First-principles data

HSE06 gives interstitial H near the SiO2 interfaces with the +c and −c polar faces of 4H-SiC (interface model 3) (4.7 Å into the 4H-SiC from interface 2, the C face, (000-1), of 4H-SiC against SiO2, bonded to 1 C at charge +1, bonded to 3 Si at charge -1) (remark: one site in one model) a M_tot (spin) for charge state +1 of 0.00 μ_B, a nearest-neighbour distance of the H atom (H–C), q = +1 of 1.109 Å and an atomic charge of H in the intrinsic atomic orbital basis, charge state +1 of 0.27 e.